[PBE0-D3(BJ)//ωB97X-D3(BJ)] gas-phase dissociative electron attachment e⁻ + MoOCl(OMe) → MoOCl⁻ + OCH3 (remark: not checked against measurements; a ground state's spin is unsure): 0 K thermochemical limit for the reaction = 2.66 eV
[ωB97M-V//ωB97X-D3(BJ)] the gas-phase dissociative ionization e⁻ + Rh(C5Me5)(CO)2 → Rh(C5Me5)(CO)⁺ + CO + 2 e⁻ (remark: not checked against measurements): 0 K thermochemical limit for the reaction = 8.06 eV
[PBE0-D3(BJ)//ωB97X-D3(BJ)] gas-phase dissociative electron attachment e⁻ + SiHEt3 → SiEt3⁻ + H (remark: not checked against measurements): 0 K thermochemical limit for the reaction = 2.93 eV
[r²SCAN-D4//ωB97X-D3(BJ)] gas-phase dissociative electron attachment e⁻ + Mg(NEt2)(OH) → Mg(OH) + NEt2⁻ (remark: not checked against measurements): 0 K thermochemical limit for the reaction = 2.12 eV
[B2GP-PLYP-D3(BJ)//ωB97X-D3(BJ)] gas-phase dissociative attachment (e + Ir(SiH3)(CO)2 → CO + Ir(SiH3)(CO)⁻) (remark: not checked against measurements; includes a large, rough spin-orbit shift): 0 K thermochemical limit for the reaction = 0.16 eV
[ωB97M-V//ωB97X-D3(BJ)] the gas-phase dissociative ionization e⁻ + MoMe2 → MoMe + CH3⁺ + 2 e⁻ (remark: not checked against measurements): 0 K thermochemical limit for the reaction = 12.09 eV
[r²SCAN-D4//ωB97X-D3(BJ)] gas-phase dissociative electron attachment e⁻ + TaF4(NHtBu) → TaF3(NHtBu)⁻ + F (remark: not checked against measurements): 0 K thermochemical limit for the reaction = 5.10 eV
[B2GP-PLYP-D3(BJ)//ωB97X-D3(BJ)] gas-phase electron-impact dissociative ionization e + Co(O)H → CoO⁺ + H + 2e (remark: not checked against measurements): 0 K thermochemical limit for the reaction = 11.19 eV
[B2GP-PLYP-D3(BJ)//ωB97X-D3(BJ)] ion-pair process e⁻ + CoI(CO) → [CoI]⁻ + [CO]⁺ + e⁻ (gas phase) (remark: not checked against measurements; a ground state's spin is unsure): 0 K thermochemical limit for the reaction = 14.94 eV
[CCSD(T)//ωB97X-D3(BJ)] the gas-phase ion-pair formation e⁻ + BH(OH) → BH⁺ + OH⁻ + e⁻ (remark: not checked against measurements): 0 K thermochemical limit for the reaction = 13.45 eV
[PBE0-D3(BJ)//ωB97X-D3(BJ)] gas-phase dissociative electron attachment e⁻ + AsH2(iPr) → AsH2⁻ + iPr (remark: not checked against measurements): 0 K thermochemical limit for the reaction = 1.20 eV
[r²SCAN-D4//ωB97X-D3(BJ)] Br⁻ production by DEA to gas-phase IrOBr2 with IrOBr as the neutral fragment (remark: not checked against measurements): 0 K thermochemical limit for the reaction = -0.43 eV
[ωB97M-V//ωB97X-D3(BJ)] Cl⁻ production by DEA to gas-phase Y(SiH3)Cl2 with Y(SiH3)Cl as the neutral fragment (remark: not checked against measurements): 0 K thermochemical limit for the reaction = 1.83 eV
[r²SCAN-D4//ωB97X-D3(BJ)] gas-phase ion-pair formation e⁻ + Y(OMe)3 → Y(OMe)2⁺ + OCH3⁻ + e⁻ (remark: not checked against measurements): 0 K thermochemical limit for the reaction = 8.52 eV
[PBE0-D3(BJ)//ωB97X-D3(BJ)] reaction SnCl(NH2)3(g) + e⁻ → SnCl(NH2)2⁺(g) + NH2(g) + 2e⁻ (remark: not checked against measurements): 0 K thermochemical limit for the reaction = 10.26 eV
[PBE0-D3(BJ)//ωB97X-D3(BJ)] gas-phase dissociative electron attachment e⁻ + In(OiPr)3 → In(OiPr)2 + OiPr⁻ (remark: not checked against measurements): 0 K thermochemical limit for the reaction = 1.24 eV
[ωB97M-V//ωB97X-D3(BJ)] the gas-phase dissociative ionization e⁻ + RhOI2 → RhOI + I⁺ + 2 e⁻ (remark: not checked against measurements; includes a large, rough spin-orbit shift): 0 K thermochemical limit for the reaction = 11.96 eV
[B2GP-PLYP-D3(BJ)//ωB97X-D3(BJ)] gas-phase ion-pair formation e⁻ + TaCl4(dmae) → TaCl4⁻ + dmae⁺ (rearranged) + e⁻, dmae: 2-dimethylaminoethoxo (remark: not checked against measurements; a ground state's spin is unsure): 0 K thermochemical limit for the reaction = 8.29 eV
[ωB97M-V//ωB97X-D3(BJ)] the gas-phase dissociative ionization e⁻ + SiHCl2 → SiHCl⁺ + Cl + 2 e⁻ (remark: not checked against measurements): 0 K thermochemical limit for the reaction = 12.38 eV
[r²SCAN-D4//ωB97X-D3(BJ)] dissociative (e,2e) ionization of gas-phase HfH3(SH) to SH⁺ and neutral HfH3 (remark: not checked against measurements): 0 K thermochemical limit for the reaction = 14.66 eV
[ωB97M-V//ωB97X-D3(BJ)] ionizing collision of an electron with a free N2H2 molecule producing N2H + H⁺ + 2e, parent molecule: diazene: 0 K thermochemical limit for the reaction = 16.09 eV
[B2GP-PLYP-D3(BJ)//ωB97X-D3(BJ)] the gas-phase dissociative ionization e⁻ + GeH(GeH3) → GeH⁺ + GeH3 + 2 e⁻ (remark: not checked against measurements): 0 K thermochemical limit for the reaction = 10.10 eV
[B2GP-PLYP-D3(BJ)//ωB97X-D3(BJ)] gas-phase electron-impact dissociative ionization e + LaCl3(AsH3) → LaCl2(AsH3)⁺ + Cl + 2e (remark: not checked against measurements): 0 K thermochemical limit for the reaction = 10.83 eV
[B2GP-PLYP-D3(BJ)//ωB97X-D3(BJ)] the gas-phase ion-pair formation e⁻ + BCl2(O2CH) → BCl2⁺ + O2CH⁻ + e⁻ (remark: not checked against measurements): 0 K thermochemical limit for the reaction = 9.39 eV